## trigonal InGeP (P3m1)
PET-OMAD-S (machine-learned potential) results
lowest optical phonon at the zone centre (negative if imaginary): 88.00 cm⁻¹